First-principles data

| formula | space group | case | functional | universal-potential MD activation energy Q for fluorine diffusion in the ideal crystal [eV] |
|---|---|---|---|---|
| Rb2ThF6 | P-62m | element: F, temperature: 800, vacancies: 0 | PET-MAD, by classical dynamics | 0.25 |
| potassium lanthanum tetrafluoride | #123 | element: F, temperature: 800, vacancies: 0 | PET-MAD, by classical dynamics | 0.37 |